First-principles data

DFT (LDA) predicts that BiSbSeTe₂ in No. 160 (remark: doubtful: it includes the strain energy of another functional's geometry) has a ΔHf of -0.20 eV atom⁻¹.

DFT-PBEsol gives C-site P (site 2 of 8) in TiSiC₂ in No. 156 (1/24 substitution) a lattice parameter along the a axis of 3.217 Å, a c lattice constant of 21.18 Å, a mean distance between the dopant and its 4 nearest neighbours of 2.230 Å and a per-atom volume change ΔV/V0 of 2.139 %.

DFT (LDA) gives a two-dimensional (2D) nanosheet of SnGeSe₂ in No. 26 (number of layers: 1) (remark: doubtful: it includes the strain energy of another functional's geometry) a ΔHf of -0.17 eV atom⁻¹.

LAK gives Zn-site In (site 4 of 4) in MgCdZn₄O₆ in No. 156 (1/12 substitution) (remark: doubtful: it includes the strain energy of another functional's geometry) a substitutional energy of 0.57 eV.

DFT-PBE gives nickel a lattice parameter along the a axis of 3.517 Å, a D_calc of 8.960 g/cm3, an avg. NN distance rNN of 2.487 Å and a smallest interatomic separation of 2.487 Å. Experimentally, it has a = 3.517 Å (fcc) and a density of 8.9 g/cm³ (fcc, 298 K).

optB88-vdW predicts that a two-dimensional (2D) nanosheet of 3R-tungsten disulfide (3-layer) has a cleaving energy of 0.43 J m-2.

DFT-PBE gives the (001) face of GaNbSi₂ in No. 4 (thickness t = 5.0 Å) (remark: doubtful) a N(E) within ~0.2 eV of EF of 0.385 states/eV per atom.

revPBE gives Ge substituting for Bi (site 3 of 3) in Bi3AlO6 in R3 (1 in 9) (remark: doubtful: it includes the strain energy of another functional's geometry) a substitutional energy of 1.14 eV.